Simulation summary

Task: estimate the PBEsol result for GeSb2Se4 in R-3m (+2.25% shear strain between [11-20] and [0001]).
Answer: total energy per atom referenced to zero strain 1.380 meV/atom and shear stress 0.824 GPa

Q: What does HSEsol give for Sn2S3Se in Cm (Cm order) (remark: doubtful: it includes the strain energy of another functional's geometry)?
A: The ΔE vs. P2/m order is 0.141 meV/atom.